CCSD(T)//ωB97X-D3(BJ) gives the reaction SiCl2(CO)(g) → SiCl(CO)(g) + Cl(g) (remark: not checked against measurements) a bond dissociation energy at 0 K of 3.88 eV.
RPBE//r2SCAN+rVV10 gives the reaction Ga(CH3)3(g) → Ga(CH3)2* + CH3* (dissociative adsorption; Ga(CH3)2 goes to the As atom and CH3 to the Ga atom) at two top atoms that surface each other across a trough (bare Ga and bare As) on clean GaAs(110) (1.35 nm² cell) (remark: not checked against measurements) an E(product) − E(separated reactants) of 0.10 eV.
ωB97M-V//ωB97X-D3(BJ) predicts that the gas-phase dissociation FeI⁺ → Fe + I⁺ (remark: not checked against measurements; includes a large, rough spin-orbit shift) has a ΔE of dissociation at 0 K of 4.74 eV.
LAK on r2SCAN geometries gives an O atom (neighbours Zn at 1.93 Å (which has 4 O), Ga at 1.99 Å (5 O), In at 2.15 Å (5 O), In at 2.21 Å (4 O); 3.57 Å from the defect) at an O vacancy holding one H (charge 0; as H on metal; the missing O was bonded to 1 In and 2 Ga; nearest metals Ga at 1.9 Å, In at 2.6 Å, Ga at 2.7 Å, In at 3.0 Å and In at 3.6 Å) in amorphous In-Ga-Zn-O (In:Ga:Zn = 1:2:1) (remark: a learned potential made the glass; this form is never the stable one in HSE06) a local s spin magnetization inside the PAW sphere of 0.006 electrons and a p component of the local spin magnetization in the PAW sphere of 0.055 electrons.
HSE predicts that tin substituting for selenium (SnSe) in α-arsenic triselenide (on the 4e site with 2 As neighbours at a mean 2.41 Å, with the pure elements as reservoirs) (remark: not checked against measurements) has a defect formation energy at mid-gap of 1.25 eV, a lowest-formation-energy charge state at midgap of 0.00 e, a defect formation energy at the valence band maximum (q = +2) of -0.28 eV, a defect formation energy at the valence band maximum (q = 0) of 1.25 eV, a defect formation energy at the valence band maximum (q = -1) of 2.93 eV and a defect formation energy at the valence band maximum (q = -2) of 4.69 eV.
transition-state theory on rev-vdW-DF2//r2SCAN+rVV10 (no better than guessing on published processes) predicts that the initial uptake of MoCl5 after the inhibitor 1,3-dimethylimidazol-2-ylidene (100 Pa; a full layer wherever it stays) on W(110) (bare) against a-Si3N4 terminated by NH2 at 4.3 per nm² and NH at 4.3 per nm² (precursor at 10 Pa) (remark: this method missed its lab check on sticking probabilities; first steps on ideal surfaces, not a film's selectivity; one patch of a glass that a learned potential made; the slab has a lower form; this approach missed its lab check on selectivity; uptake on Si3N4 may be too high; uptake on W(110) may be too high) has a log10 of the uptake rate ratio of W(110) to Si3N4 at 250 °C of 0.0 and a log10 of the uptake rate ratio of W(110) to Si3N4 at 400 °C of 0.5.
r2SCAN+rVV10 predicts that the reaction O-H* + Mo(NtBu)2(NMe2)2 → O-Mo(NtBu)2(NMe2)* + HNMe2 (Mo(NtBu)2(NMe2)2 = bis(tert-butylimido)bis(dimethylamido)molybdenum) at a full inhibitor layer of (dimethylamino)trimethylsilane (bound by SiMe3(NMe2) + H* → SiC3H9* + C2H7N; 2.7 per nm²), less one molecule per cell, on amorphous Al2O3 with 7.2 OH/nm² (1.11 nm² cell) (remark: not checked against measurements; from a constrained structure, not a true saddle; one patch of a glass that a learned potential made; the slab has a lower form; the true top may be higher) has a transition-state level, with the zero of energy at the separated reactants of -0.32 eV and a ΔETS = ETS(with inhibitor) − ETS(without inhibitor), best site on each surface of 0.86 eV.
r²SCAN gives a freestanding 0.93-nm-thick (111)-oriented thin film of nickel disilicide (NiSi2) [Fm-3m] (9 atomic layers, both faces Si-terminated and cut 0.78 Å above the next Ni layer) a relaxed interlayer distance between layers 1 and 2 from the top of 0.707 Å, a relaxed interlayer distance between layers 2 and 3 from the top of 0.703 Å and a relaxed interlayer distance between layers 3 and 4 from the top of 1.584 Å.
r²SCAN gives a carbon–chlorine defect pair (CO–ClO) in monoclinic zirconia [P21/c] (charge +3, at a 3-fold site of O, C1 symmetry) a minimum C-O bond distance at the defect site of 1.443 Å and a net spin magnetic moment of 0 μB.
r2SCAN-D4//ωB97X-D3(BJ) predicts that gaseous LuCl (name: lutetium monochloride) (remark: not checked against measurements) has a vertical ionization potential of 6.89 eV and an adiabatic IP of 6.81 eV.
r2SCAN+rVV10 gives NaCl-type AlN with 4.17% Ca and 4.17% Ti substitution on the cation sublattice (stress-free, one quasi-random Al44Ca2Ti2N48 cell) a cell volume per cation of 17.04 Å3.
HSE06 on r2SCAN+rVV10 geometries gives antipolar o-ZrO2 (Pbca) with 12.5% of cation sites occupied by Sc and 12.5% by Nb (stress-free, one quasi-random Zr24Sc4Nb4O64 cell) (remark: not checked against measurements) a theoretical band gap (counting any defect levels) of 4.5 eV.